## Rh2(SO4)3 (space group R-3)
r²SCAN+rVV10 results
bulk modulus: 78 GPa